Computed values

Formula  Symmetry  Case  Functional  Result
monoclinic gallia(100) slab  -  slab thickness = 17.9 Å  PBE  ionization potential 6.99 eV
Hg2InGa3Se8  C2, monoclinic  -  PET-OMat-S (machine-learned potential)  bulk modulus K 29 GPa
Y3SeS2  Immm  -  PET-MAD-S 1.6 (machine-learned potential)  mean atomic volume 22.0 Å3/atom
Ac2O2BrCl  P4mm, tetragonal  S incorporated on the Cl sublattice (S_Cl), 1/4 substitution  MACE-MPA-0 (machine-learned potential)  substitution energy 1.97 eV